DFT results

Q: What does HSE06 give for the cesium telluride Cs₂Te₃ (space group No. 62)?
A: The formation energy from the elements is -0.85 eV/atom.

Q: What does r2SCAN give for AlS (aluminum monosulfide) (space group No. 164)?
A: The formation energy from the elements is -1.01 eV/atom.

Task: estimate the r²SCAN+rVV10 result for Hg4Ga2Te6IBr (space group Cm).
Answer: formation energy from the elements -0.33 eV/atom

Q: What does r2SCAN give for the La-Pr-Pd compound LaPr₆Pd (space group No. 187)?
A: The formation energy from the elements is -0.14 eV/atom.

In the lab, CaMg2 (Laves phase, P63/mmc) shows a formation enthalpy of -40.2 kJ/mol (298 K, Sn solution calorimetry).
Task: estimate the r2SCAN result for the Ca-Mg compound CaMg₂ (space group No. 139).
Answer: formation energy from the elements -0.06 eV/atom

Q: What does r2SCAN give for the magnesium zinc carbide Mg₆ZnC₃ (space group No. 206)?
A: The formation energy from the elements is 0.45 eV/atom.

Task: estimate the r²SCAN+U result for Pb₂CrVO₇F (space group No. 4).
Answer: formation energy from the elements -1.98 eV/atom

Q: What does r²SCAN+rVV10 give for the magnesium ruthenium oxide MgRu₂O₈ (space group No. 1)?
A: The formation energy from the elements is -1.06 eV/atom.